DFT results

At the SG4 level, Ge1 Li2 Se3 (space group Imm2, No. 44) shows a formation energy from the elements of -0.71 eV/atom.
At the PET-OMAD-S (machine-learned potential) level, Mo1 Ti1 (space group Cmm2, No. 35) shows a formation energy from the elements of -0.05 eV/atom.
According to HSE06, tristrontium dibismuthide (Sr3Bi2) (space group R-3, No. 148) (remark: doubtful: it includes the strain energy of another functional's geometry) has a formation energy from the elements of -1.05 eV/atom.
At the HSE06 level, ordered Sn0.7Si0.3 (space group R3m, No. 160) shows a formation energy from the elements of 0.12 eV/atom.
According to SOGGA11, ordered Hf0.75Ti0.25RhAs (space group P-43m, No. 215) has a formation energy from the elements of -1.17 eV/atom.
At the HSE06 level, Al5 Cu1 Ti2 (space group Cmmm, No. 65) (remark: doubtful: it includes the strain energy of another functional's geometry) shows a formation energy from the elements of -0.46 eV/atom.
According to HSE06, Ge1 Hf2 Sb3 (space group P-4m2, No. 115) has a formation energy from the elements of -0.54 eV/atom.
According to PET-MAD-S 1.6 (machine-learned potential), ordered In0.25Ga0.625Al0.125N (space group P3m1, No. 156) has a formation energy from the elements of -0.59 eV/atom.
According to MACE-MPA-0 (machine-learned potential), Au2CdHfSe2Te2 (space group Fmm2) has a formation energy from the elements of -0.36 eV/atom.
According to rMS-RPBEl, Co6 Lu1 Sc1 Ti4 (space group I4/mmm, No. 139) (remark: doubtful: it includes the strain energy of another functional's geometry) has a formation energy from the elements of -0.44 eV/atom.
According to PET-MAD-S 1.6 (machine-learned potential), La1 Li2 Se4 Y1 (space group P2/m, No. 10) has a formation energy from the elements of -1.97 eV/atom.
At the LDA level, WNi4 (space group I4/m) shows a formation energy from the elements of -0.15 eV/atom.
According to r²SCAN, Au1 Ga1 I4 (space group I-4, No. 82) has a formation energy from the elements of -0.55 eV/atom.
According to r²SCAN, Mg1 S4 Sr1 (space group I222, No. 23) has a formation energy from the elements of -1.27 eV/atom.
According to PBEsol, Fe1 Ir1 P2 Sr1 (space group I-4m2, No. 119) has a formation energy from the elements of -0.89 eV/atom.
At the vdW-DF3-opt2 level, W3P2N (space group R32) (remark: doubtful: it includes the strain energy of another functional's geometry) shows a formation energy from the elements of -0.16 eV/atom.